Calculated properties

Calculations on a Ga atom (bonded to 4 O; 2.92 Å from the defect) at interstitial H (charge +1; as a hydroxyl; nearest metals Ga at 2.3 Å, Ga at 2.4 Å, Zn at 2.6 Å, Zn at 2.6 Å and Ga at 2.9 Å) in amorphous InGaZnO₄ with r2SCAN meta-GGA (remark: not checked against measurements; a learned potential made the glass; without the cell's charged background, about 0.2 eV higher per unit of positive charge; with the core hole its sign may differ) yield an initial-state Ga 1s core-level shift (CLS) from the mean Ga binding energy in the defect-free film of 0.00 eV and a change in the atom's initial-state Ga 1s binding energy on introducing the defect of 0.06 eV. Calculations on a Ga atom (bonded to 4 O; 3.85 Å from the defect) at interstitial H (charge -1; as H on metal; nearest metals Ga at 1.6 Å, Ga at 2.2 Å, Ga at 3.0 Å, Zn at 3.1 Å and Zn at 3.3 Å) in amorphous Ga-Zn oxide (Ga:Zn = 1:1) with r2SCAN meta-GGA (remark: not checked against measurements; a learned potential made the glass; usually not the lowest form at this charge; without the cell's charged background, about 0.2 eV higher per unit of positive charge; with the core hole its sign may differ) yield an initial-state Ga 1s core-level shift (CLS) from the mean Ga binding energy in the defect-free film of -0.32 eV and a change in the atom's initial-state Ga 1s binding energy on introducing the defect of -0.11 eV. With r2SCAN meta-GGA, we obtain for a Ga atom (bonded to 4 O; 3.81 Å from the defect) at interstitial H (charge -1; as H on metal; nearest metals Ga at 1.6 Å, Ga at 2.5 Å, Zn at 2.8 Å, Zn at 2.9 Å and Zn at 3.4 Å) in amorphous In-Ga-Zn oxide (In:Ga:Zn = 1:3:2) (remark: not checked against measurements; a learned potential made the glass; usually not the lowest form at this charge; includes a lasting rearrangement of the glass; without the cell's charged background, about 0.2 eV higher per unit of positive charge; with the core hole its sign may differ) an initial-state Ga 1s core-level shift (CLS) from the mean Ga binding energy in the defect-free film of -0.27 eV and a change in the atom's initial-state Ga 1s binding energy on introducing the defect of -0.02 eV. With r2SCAN meta-GGA, we obtain for a Ga atom (bonded to 5 O; to 6 O without the defect; 2.29 Å from the defect) at an O vacancy (charge 0; the missing O was bonded to 4 Ga; nearest metals Ga at 1.5 Å, Ga at 1.8 Å, Ga at 2.3 Å, Ga at 2.3 Å and Ga at 3.4 Å) in amorphous Ga2O3 (remark: not checked against measurements; a learned potential made the glass; with the core hole its sign may differ) an initial-state Ga 1s core-level shift (CLS) from the mean Ga binding energy in the defect-free film of -0.18 eV and a change in the atom's initial-state Ga 1s binding energy on introducing the defect of 0.33 eV. With r2SCAN meta-GGA, we obtain for a Ga atom (neighbours O at 1.81, 1.81, 1.83 and 1.94 Å; nearest metal Zn at 2.79 Å; 2.73 Å from the defect) at an O vacancy (charge +2; the missing O was bonded to 2 Ga and 1 Zn; nearest metals Zn at 1.6 Å, Ga at 2.4 Å, Ga at 2.7 Å, Zn at 3.5 Å and Ga at 3.5 Å) in amorphous 2:3:1 indium-gallium-zinc oxide (remark: not checked against measurements; a learned potential made the glass; without the cell's charged background, about 0.2 eV higher per unit of positive charge; with the core hole its sign may differ) an initial-state Ga 1s core-level shift (CLS) from the mean Ga binding energy in the defect-free film of 0.19 eV and a change in the atom's initial-state Ga 1s binding energy on introducing the defect of 0.65 eV. Calculations on a Ga atom (bonded to 5 O; to 4 O without the defect; 3.44 Å from the defect) at an O vacancy holding one H (charge +1; as H on metal; the missing O was bonded to 2 In and 2 Ga; nearest metals Ga at 1.8 Å, Ga at 2.2 Å, In at 2.3 Å, In at 2.7 Å and Ga at 3.5 Å) in non-crystalline In-Ga oxide of metal composition In:Ga = 1:2 with r2SCAN meta-GGA (remark: not checked against measurements; a learned potential made the glass; includes a lasting rearrangement of the glass; without the cell's charged background, about 0.2 eV higher per unit of positive charge; with the core hole its sign may differ) yield an initial-state Ga 1s core-level shift (CLS) from the mean Ga binding energy in the defect-free film of -0.15 eV and a change in the atom's initial-state Ga 1s binding energy on introducing the defect of -0.19 eV. Calculations on a Ga atom (bonded to 5 O; 2.41 Å from the defect) at interstitial H (charge -1; as a hydroxyl; nearest metals Ga at 2.4 Å, Ga at 2.7 Å, In at 2.7 Å, Ga at 2.8 Å and Ga at 3.1 Å) in amorphous In-Ga-Zn oxide (In:Ga:Zn = 2:1:1) with r2SCAN meta-GGA (remark: not checked against measurements; a learned potential made the glass; the structure isn't a minimum in HSE06; it may ionize in a larger cell; metals trap two of the electrons, and in HSE06 such forms are almost never as stable as charge +1; without the cell's charged background, about 0.2 eV higher per unit of positive charge; with the core hole its sign may differ) yield an initial-state Ga 1s core-level shift (CLS) from the mean Ga binding energy in the defect-free film of 0.18 eV and a change in the atom's initial-state Ga 1s binding energy on introducing the defect of -0.08 eV.